DFT (r2SCAN) run on vacant O site near the boundary between non-crystalline SiO2 and non-crystalline InGaZnO4 (model 2), at a depth of 1.2 Å in amorphous InGaZnO4 from interface 1 (remark: one site in one model; one charge is only metastable; the glass itself may hold the carrier; the defect moves or rebonds away from this site; a nearby site is lower; a lower structure may be missing; the same calculation in HSE06 missed its lab check) finished: transition level above valence band of amorphous InGaZnO4 (+2/+1) = 1.81 eV, transition level above valence band of amorphous InGaZnO4 (+2/0) = 1.55 eV
DFT (r2SCAN) run on an O vacancy with added N near the interface of amorphous Al2O3 on amorphous InGaZnO4, 1.2 Å into the amorphous Al2O3 from interface 1 (remark: one site in one model; the glass itself may hold the carrier; the same calculation in HSE06 missed its lab check) finished: transition level above valence band of amorphous InGaZnO4 (0/-1) = 1.38 eV